Simulation summary

According to r²SCAN on HSE06 geometries, the Ta$_\text{Hf}$-Sr$_\text{Hf}$ associate in HZO (HfZrO$_4$) (space group No. 7) (polar orthorhombic phase, Hf and Zr in alternate (001) planes, charge -2, spin 1/2, about C1 symmetry, nucleus: Ta with 7 O at 2.02 to 2.33 Å, part of the defect and with the most spin) has a ∫(ρ↑ − ρ↓) dV over the atom's Voronoi cell of 0.639 electrons.

At the DD-PBE0 on HSE06 geometries level, the Sc$_\text{Hf}$-C$_\text{O}$ associate in monoclinic hafnia (charge +2, spin 1/2, on the O site with 3 Hf at a mean 2.08 Å, about C1 symmetry, nucleus: Sc with 6 O at 2.04 to 2.24 Å and 1 C at 2.65 Å, part of the defect, 2.65 Å from the atom with the most spin) shows a ∫(ρ↑ − ρ↓) dV over the atom's Voronoi cell of 0.002 electrons.

According to PBEsol on HSE06 geometries, the V$_\text{C}$-Sc$_\text{Si}$ associate in 4H-silicon carbide (space group No. 186) (4H polytype, charge 0, spin 1/2, on the hexagonal site of C and the quasi-cubic site of Si, about Cs symmetry, nucleus: Si with 3 C at 1.86 to 1.88 Å, with the most spin) has a ∫(ρ↑ − ρ↓) dV over the atom's Voronoi cell of 0.276 electrons.

According to PBEsol on HSE06 geometries, a S$_\text{Si}$ center in diamond cubic silicon (charge +1, spin 1/2, about Td symmetry, nucleus: Si with 3 Si at 2.34 Å and 1 S at 2.44 Å, with the most spin, mean of 4 alike) has a ∫(ρ↑ − ρ↓) dV over the atom's Voronoi cell of 0.093 electrons.